First-principles data

We ran LDA on a free-standing 2D crystal of MgO3Sn2 [Cmme] (2L) and found that its conduction band minimum below the vacuum level is 3.74 eV.
When the (11-20) CuPt-ordered GaP0.5As0.5 surface (film 7.8 angstroms in thickness) is calculated with GGA-PBE, the conduction band minimum below the vacuum level is 3.97 eV.